Simulation summary

| formula | symmetry | case | method | volume [Å³ per atom] |
|---|---|---|---|---|
| L11 NiCu | R-3m | - | DFT-PBEsol | 10.8 |
| In2GaAs3 | P3m1 | - | PBE+D3(BJ) | 26.9 |
| Na3TaNb2O9 | No. 164 | under biaxial strain of +1% in the (0001) plane | DFT-PBE | 12.7 |
| Mn6IrPt | No. 187 | under biaxial strain of +1% in the (0001) plane | PET-OMat-S (machine-learned potential) | 11.9 |
| Sr2CP2Cl2 | No. 12 | under biaxial strain of -3% in the (001) plane | PW91 | 26.8 |
| Zr2NP | No. 166 | - | DFT-PBE | 15.1 |
| Hf2SSe3 | No. 156 | - | PET-MAD-S 1.6+D3(BJ) (machine-learned potential) | 24.4 |
| TiHfCN | P4/mmm | +0.8% uniaxial strain along [001] | PET-OMAD-S (machine-learned potential) | 10.9 |